Computed values

Q: What does optB86b-vdW give for SnSSe on SnS₂ with the Se plane at the interface (Se-Sn-S upward), midway between AbC AcB and AbC BaC stacking (stacking listed bottom to top, anions in uppercase, layers strained to a common in-plane lattice constant) (remark: not checked against measurements)?
A: The electrostatic potential jump from the vacuum below to the vacuum above is -256.9 mV.

Q: What does HSE06-D3(BJ) on r2SCAN+rVV10 geometries give for AbC/AbC-stacked ZrSSe over ZrSe₂ (S, Zr and Se planes from the bottom up) (stacking listed bottom to top, anions in uppercase, layers strained to a common in-plane lattice constant) (remark: not checked against measurements)?
A: The electrostatic potential jump from the vacuum below to the vacuum above is -49.2 mV.

Q: What does HSE06-D3(BJ) on r2SCAN+rVV10 geometries give for the ZrSSe-on-HfSe₂ bilayer with the ZrSSe layer ordered Se-Zr-S upward, in the intermediate stacking midway between AbC AbC and AbC BcA (stacking listed bottom to top, anions in uppercase, layers strained to a common in-plane lattice constant) (remark: not checked against measurements)?
A: The electrostatic potential jump from the vacuum below to the vacuum above is 45.0 mV.

Task: estimate the rev-vdW-DF2 result for a bilayer of PtSSe (S-Pt-Se from the bottom) on GaS in AbbA AbC stacking (sites lettered from the bottom, anions in capitals, strained to a common lattice) (remark: not checked against measurements).
Answer: electrostatic potential jump from the vacuum below to the vacuum above 630.8 mV

Task: estimate the HSE06-D3(BJ) on r2SCAN+rVV10 geometries result for a vertically stacked bilayer of SnSSe over PtSe₂ (SnSSe ordered Se-Sn-S from below) in AbC BcA stacking (stacking listed bottom to top, anions in uppercase, layers strained to a common in-plane lattice constant) (remark: not checked against measurements).
Answer: electrostatic potential jump from the vacuum below to the vacuum above -274.3 mV

Q: What does HSE06-D3(BJ) on r2SCAN+rVV10 geometries give for a bilayer of GaSe-type GaInS2 (S-Ga-In-S from the bottom) on ZrS2 in AbC CaaC stacking (stacking listed bottom to top, anions in uppercase, layers strained to a common in-plane lattice constant) (remark: not checked against measurements)?
A: The electrostatic potential jump from the vacuum below to the vacuum above is -358.4 mV.

Q: What does rev-vdW-DF2 give for parallel-stacked CdI₂-type ZnBr₂-on-SnS₂ bilayer, AbC BcA (stacking listed bottom to top, anions in uppercase, layers strained to a common in-plane lattice constant) (remark: not checked against measurements)?
A: The electrostatic potential jump from the vacuum below to the vacuum above is 102.6 mV, the rigid-layer shear mode frequency is 14.5 cm-1 and the layer-breathing phonon frequency with the layers treated as rigid is 30.3 cm-1.

Q: What does HSE06-D3(BJ) on r2SCAN+rVV10 geometries give for a parallel bilayer of H-WTe2 on HfS2 in AbC AbA stacking (stacking listed bottom to top, anions in uppercase, layers strained to a common in-plane lattice constant) (remark: not checked against measurements; rough, as the gap is nearly or fully closed)?
A: The electrostatic potential jump from the vacuum below to the vacuum above is 92.6 mV.

Q: What does rev-vdW-DF2 give for double-layer WSSe with AbA BcB stacking order and Se-terminated outer surfaces (planes Se, W, S, S, W, Se) (strain: +4% biaxial, stacking order: bottom → top, anions: uppercase) (remark: not checked against measurements)?
A: The electrostatic potential jump from the vacuum below to the vacuum above is -83.9 mV, the rigid-layer shear mode frequency is 17.1 cm-1, the layer-breathing phonon frequency with the layers treated as rigid is 29.0 cm-1, the valence band splitting at the K point (top two bands) is 90 meV and the mean on-site electrostatic potential of the top layer with respect to that of the bottom layer is -84.1 mV.

Task: estimate the optB86b-vdW result for an antiparallel bilayer of CdI2-type ZnBr2 on ZrS2 in AbC CbA stacking (stacking listed bottom to top, anions in uppercase, layers strained to a common in-plane lattice constant) (remark: not checked against measurements).
Answer: electrostatic potential jump from the vacuum below to the vacuum above 121.7 mV

Task: estimate the r2SCAN+rVV10 result for a parallel bilayer of boron phosphide in Ab Bc stacking (bottom-up stacking notation, uppercase anions) (remark: not checked against measurements).
Answer: electrostatic potential jump from the vacuum below to the vacuum above 135.6 mV, mean on-site electrostatic potential of the top layer with respect to that of the bottom layer 131.9 mV and Δne transferred from the lower to the upper layer -4.47 ×10¹² cm⁻²

Q: What does HSE06-D3(BJ) on r2SCAN+rVV10 geometries give for a parallel bilayer of GaSe-type AlS on GaS in AbbA AbbA stacking (stacking listed bottom to top, anions in uppercase, layers strained to a common in-plane lattice constant) (remark: not checked against measurements)?
A: The electrostatic potential jump from the vacuum below to the vacuum above is 4.7 mV.

Q: What does rev-vdW-DF2 give for a bilayer of HfSSe (S-Hf-Se from the bottom) in AbC AcB stacking (bottom-up stacking notation, uppercase anions) (remark: not checked against measurements)?
A: The electrostatic potential jump from the vacuum below to the vacuum above is 30.0 mV, the rigid-layer shear mode frequency is 11.9 cm-1 and the layer-breathing phonon frequency with the layers treated as rigid is 28.2 cm-1.

Q: What does HSE06-D3(BJ) on r2SCAN+rVV10 geometries give for an antiparallel bilayer of CdI2-type CaCl2 in AbC AcB stacking (sites lettered from the bottom, anions in capitals) (remark: not checked against measurements)?
A: The electrostatic potential jump from the vacuum below to the vacuum above is -67.4 mV.

Task: estimate the HSE06-D3(BJ) on r2SCAN+rVV10 geometries result for an antiparallel bilayer of GaSe-type AlSe on SnS2 midway between AbC AccA and AbC BaaB stacking (sites lettered from the bottom, anions in capitals, strained to a common lattice) (remark: not checked against measurements).
Answer: electrostatic potential jump from the vacuum below to the vacuum above 38.8 mV

Q: What does rev-vdW-DF2 give for a bilayer of boron phosphide on WSSe (Se-W-S from the bottom) in AbA Cb stacking (stacking listed bottom to top, anions in uppercase, layers strained to a common in-plane lattice constant) (remark: not checked against measurements)?
A: The electrostatic potential jump from the vacuum below to the vacuum above is -482.5 mV, the rigid-layer shear mode frequency is 29.2 cm-1 and the layer-breathing phonon frequency with the layers treated as rigid is 56.8 cm-1.